| crystal | space group | system | measured | theory | remark | result |
|---|---|---|---|---|---|---|
| In2BiBr | P-6m2 | - | - | MS2 | doubtful: it includes the strain energy of another functional's geometry | formation energy -0.1 eV/atom |
| Pt3Te2 | - | 2D slab | - | DFT (PBE) | without LO-TO splitting | highest zone-center phonon frequency 195 cm-1 |
| GdPd2C2 | Fddd | - | - | PBE+U | - | formation energy 0.4 eV/atom |
| ordered MoS1.5Te0.5 | P-6m2 | +2% equibiaxial strain in (0001) | - | PBE+D3(BJ) | - | energy relative to the unstrained cell 10.55 meV/atom; mean in-plane stress, positive in tension 4.602 GPa |
| HgBi2 | P2_1/c | keeping the RhBi2 lattice | - | DFT (PBEsol) | - | density of states within about 0.4 eV of the Fermi level 0.469 states/eV per atom |
| niobium diselenide (NbSe2) | - | 2D slab | - | revPBE | - | density of states within about 0.2 eV of the Fermi level 0.922 states/eV per atom |
| Li2ZrMoO4 | P-6m2 | - | - | SevenNet-l3i5 (machine-learned potential) | - | lowest optical phonon at the zone centre (negative if imaginary) -34.27 cm⁻¹ |
| MgCd2HgS4 | P3m1 | - | - | DFT (PBEsol) | - | hole mass (harmonic mean over directions) 0.283 m_e |
| RbInZr2O6 | I-42m | - | - | HSE06@PBE | - | calculated band gap 3.1 eV |
| ordered Zr0.5Hf0.5H2 | C2/m | - | - | MACE-MPA-0 (machine-learned potential) | doubtful: it relaxed to a cell whose proportions differ from the given one's by over 8% | volume 9 Å³/atom |
| ordered Hf0.5Ti0.5O2 | P-42_1m | - | - | DFT (PBEsol) | without LO-TO splitting | highest zone-center phonon frequency 801 cm-1 |
| Cd4SSeTe2 | Pm | at a pressure of 2 GPa | - | GLLB-SC | - | hole mass (harmonic mean over directions) 0.507 m_e |
| Ti5S8 | C2/m | - | - | r2SCAN meta-GGA | - | shortest distance from S to its first shell of neighbours 2.380 Å; longest distance from S to its first shell of neighbours 2.492 Å |
| Zr3P2S3 | P-62m | -1.5% axial strain in the [0001] direction | - | DFT (PBEsol) | - | volume 19 Å³/atom |
| Ge3Si3N8 | Pm | - | - | DFT (PBE) | - | mean electron effective mass 0.38 m_e |
| In | Im-3m | - | - | PW91 | - | density of states within about 0.2 eV of the Fermi level 0.452 states/eV per atom; mean Fermi velocity 15.16 10⁵ m/s |
| KNaNiF4 | I4mm | - | - | PBE+U | - | largest spin moment on one atom 1.883 μB |
| Ni2AuSn | Fm-3m | - | - | DFT (PBEsol) | - | bulk modulus 174 GPa |
| MgAl2CGe | P3m1 | at a pressure of 6 GPa | - | DFT (PBEsol) | - | density of states within about 0.2 eV of the Fermi level 0.194 states/eV per atom |
| Cu4Mn4PAs3 | Amm2 | +1% equibiaxial strain in (001) | - | MACE-MPA-0 (machine-learned potential) | not the ground state | volume 14 Å³/atom |
| HfP2S6 | Fdd2 | - | - | TPSS | - | hole mass (harmonic mean over directions) 1.635 m_e |
| NbSSe | P-6m2 | +3% uniaxial strain along [0001], other dimensions held | - | DFT (PBEsol) | doubtful | density of states within about 0.4 eV of the Fermi level 0.696 states/eV per atom |
| ordered Cd0.5Zn0.5S | P3m1 | -1.2% axial strain in the [1-100] direction | - | DFT (PBEsol) | - | volume 22 Å³/atom |
| Sn2GeTe3 | P-3m1 | -1% equibiaxial strain in (11-20) | - | DFT (PBEsol) | doubtful | energy relative to the unstrained cell 1.691 meV/atom |
| Sr2Hf2SiCl5 | Immm | - | - | DFT (PBEsol) | - | lattice constant a 3.895 Å; lattice constant b 7.536 Å; lattice constant c 16.02 Å; density 5.209 g/cm³; mean distance to the nearest neighbour 2.665 Å; shortest distance from Si to its first shell of neighbours 2.536 Å |
| titanium disilicide (TiSi2) | Immm | - | TiSi2 (Fddd): formation enthalpy -0.62 eV/atom (298 K) | PET-OMat-S (machine-learned potential) | - | formation energy -0.4 eV/atom |
| Mg6ZnO7 | R-3m | -0.5% equibiaxial strain in (11-20) | - | revPBE+D3(BJ) | - | calculated smallest direct gap 3.376 eV |
| HfSSe | P3m1 | +1% equibiaxial strain in (0001) | - | PBE+D3(BJ) | - | lattice constant a 3.696 Å; lattice constant c 5.889 Å; density 6.901 g/cm³; mean distance to the nearest neighbour 2.591 Å; shortest distance from Hf to its first shell of neighbours 2.547 Å; longest distance from Hf to its first shell of neighbours 2.679 Å |
| YCl | - | sheet | - | DFT (PBEsol) | - | density of states within about 0.2 eV of the Fermi level 1.565 states/eV per atom |
| ordered Mg0.5Hg0.5Te | P3m1 | - | - | DFT (PBEsol) | - | volume 34 Å³/atom |
| GeZrO3 | Pm-3m | - | - | RPBE | - | volume 14 Å³/atom |
| ordered Sn0.5Ge0.5O2 | Cmmm | +1.5% equibiaxial strain in (001) | - | MACE-MPA-0 (machine-learned potential) | - | energy relative to the unstrained cell 4.475 meV/atom; mean in-plane stress, positive in tension 4.168 GPa |